At the LAK on r2SCAN geometries level, a Ga atom (bonded to 4 O; 3.87 Å from the defect) at an O vacancy holding one H (charge +1; as H on metal; the missing O was bonded to 1 In and 2 Ga; nearest metals Ga at 1.8 Å, Ga at 2.0 Å, In at 2.5 Å, In at 3.2 Å and Zn at 3.2 Å) in amorphous InGaZnO<sub>4</sub> quenched at 270 K/ps (remark: such values missed their lab check; a learned potential made the glass; includes a lasting rearrangement of the glass) shows a nuclear quadrupole coupling constant C_Q of ⁷¹Ga of 17.6 MHz.